First-principles data

LuCCl (space group C2/m)
functional: r2SCAN+rVV10, for the best-conducting or the mean polarisation
ħω_p of the lowest plasmon (most conductive polarisation or polarisation average): 2.77 eV